DFT results

Task: estimate the GGA-PBEsol result for Al₄InN₅ [R3̄m] (under biaxial strain of +0.8% in the (0001) plane).
Answer: strain energy 2.274 meV/atom and average in-plane stress (tensile positive) 4.851 GPa

Q: What does r²SCAN give for HfCs₂Br₅I [I4mm] (+1% [110] uniaxial strain)?
A: The strain energy is 0.141 meV/atom and the uniaxial stress (tension positive) is 0.119 GPa.

Q: What does r2SCAN+D3(BJ) give for Li₂TeIBr₅ [Cm] ([100] axis strained by +2%, remaining dimensions unchanged)?
A: The strain energy is 1.358 meV/atom and the uniaxial stress (tension positive) is 0.727 GPa.

Task: estimate the MACE-MPA-0 (machine-learned potential) result for GaAl₂InBAs₅ [Cm] ((001) in-plane biaxial strain of +3%, no out-of-plane cell relaxation).
Answer: strain energy 17.91 meV/atom and average in-plane stress (tensile positive) 3.946 GPa

Task: estimate the GGA-PBEsol result for Au₂HPS₄ [P1] (under biaxial strain of +1% in the (001) plane).
Answer: strain energy 0.270 meV/atom and average in-plane stress (tensile positive) 0.192 GPa

Q: What does PET-MAD-S 1.6 (machine-learned potential) give for Sc3S4 [I4/mmm] (+1.6% biaxial strain in the (100) plane, other dimensions held)?
A: The strain energy is 6.457 meV/atom and the average in-plane stress (tensile positive) is 3.134 GPa.

Task: estimate the DFT-LDA result for Au (gold) [Fm3̄m] (under biaxial strain of +1.5% in the (111) plane) (remark: doubtful).
Answer: strain energy 3.064 meV/atom

Q: What does r²SCAN give for MgCdS₂ [Pmn2₁] (-1.2% [001] uniaxial strain)?
A: The strain energy is 0.305 meV/atom and the uniaxial stress (tension positive) is -0.332 GPa.

Q: What does PET-OMat-S (machine-learned potential) give for SnZrO₄ [I4̄m2] (under biaxial strain of +0.8% in the (001) plane)?
A: The strain energy is 1.295 meV/atom and the average in-plane stress (tensile positive) is 1.762 GPa.

Task: estimate the optB88-vdW result for Cs2HfCl4Br2 [C2/m] (+3% biaxial strain in the (100) plane, other dimensions held).
Answer: strain energy 6.356 meV/atom and average in-plane stress (tensile positive) 0.953 GPa

Q: What does GGA-PBEsol give for chalcopyrite copper indium sulfide (under biaxial strain of +3% in the (001) plane)?
A: The strain energy is 7.974 meV/atom and the average in-plane stress (tensile positive) is 2.035 GPa.

Task: estimate the PET-OMat-S (machine-learned potential) result for CdSiBi₂ [I4̄2d] (+2% [100] uniaxial strain).
Answer: strain energy 1.000 meV/atom and uniaxial stress (tension positive) 0.471 GPa

Q: What does vdW-DF3-opt1 give for WMoNaCs₃O₈ [P3m1] (under biaxial strain of -1% in the (0001) plane)?
A: The strain energy is 1.276 meV/atom and the average in-plane stress (tensile positive) is -0.740 GPa.

Q: What does GGA-PBEsol give for RbBrF₂ [P6₃/mmc] (under biaxial strain of +1% in the (0001) plane)?
A: The strain energy is 0.222 meV/atom and the average in-plane stress (tensile positive) is 0.179 GPa.

Q: What does r2SCAN+rVV10 give for Pb₂SnO₄ [P1] ((001) in-plane biaxial strain of +4.5%, no out-of-plane cell relaxation)?
A: The strain energy is 26.35 meV/atom and the average in-plane stress (tensile positive) is 4.933 GPa.

Q: What does GGA-PBEsol give for HgCdS₂ [I4̄2d] (under biaxial strain of +1.5% in the (100) plane)?
A: The strain energy is 1.554 meV/atom and the average in-plane stress (tensile positive) is 0.660 GPa.

Q: What does GGA-PBEsol give for wurtzite CdSe [P63mc] (+1% biaxial strain in the (10-10) plane, other dimensions held)?
A: The strain energy is 1.525 meV/atom and the average in-plane stress (tensile positive) is 1.110 GPa.

Q: What does rigid-ion Morse (force field) give for theta-Al2O3 [C2/m] (-0.5% uniaxial strain along [010])?
A: The strain energy is 0.210 meV/atom and the uniaxial stress (tension positive) is -1.570 GPa.

Task: estimate the GGA-PBEsol result for MgCd2S3 [I-4m2] (+1.5% uniaxial strain along [001]).
Answer: strain energy 0.410 meV/atom and uniaxial stress (tension positive) 0.418 GPa

Q: What does PET-OMAD-S (machine-learned potential) give for TaAu [P4/nmm] (+2.4% uniaxial strain along [100], other dimensions held)?
A: The strain energy is 7.718 meV/atom and the uniaxial stress (tension positive) is 5.544 GPa.

Task: estimate the r2SCAN+D4 result for Al₂In₅P₄As₃ [R3m] (under biaxial strain of +2.4% in the (0001) plane).
Answer: strain energy 12.78 meV/atom and average in-plane stress (tensile positive) 3.292 GPa

Q: What does r2SCAN+D3(BJ) give for AlGaBeSe₄ [I4̄] (under biaxial strain of -0.8% in the (001) plane)?
A: The strain energy is 0.767 meV/atom and the average in-plane stress (tensile positive) is -0.705 GPa.

Q: What does DFT-LDA give for Zn₂MgSeTe₂ [P3m1] ([0001] axis strained by +3.6%, remaining dimensions unchanged)?
A: The strain energy is 9.779 meV/atom and the uniaxial stress (tension positive) is 3.348 GPa.

Task: estimate the AM05 result for Pb₅S₂Se₂Te [R3m] (+1% [0001] uniaxial strain).
Answer: strain energy 0.423 meV/atom and uniaxial stress (tension positive) 0.490 GPa